Simulation summary

| compound | system | theory | remark | log10 of the uptake rate on Ru(0001) over that on SiOCH (150 °C) |
|---|---|---|---|---|
| bare Ru(0001) versus methylated amorphous SiO2 (a model of SiOCH), with 2.8 Si-CH3 and 1.4 OH per nm² | initial uptake of tricarbonyl(trimethylenemethane)ruthenium after the inhibitor 1,3-dimethylimidazol-2-ylidene (100 Pa; a layer with a one-molecule gap in each cell wherever it stays), precursor at 10 Pa | transition-state theory on r²SCAN+rVV10 (no better than guessing on published processes) | this method missed its lab check on sticking probabilities; first steps on ideal surfaces, not a film's selectivity; one patch of a glass that a learned potential made; the slab may have a lower form; this approach missed its lab check on selectivity; uptake on Ru(0001) is rough; uptake on SiOCH may be too low | 6.1 |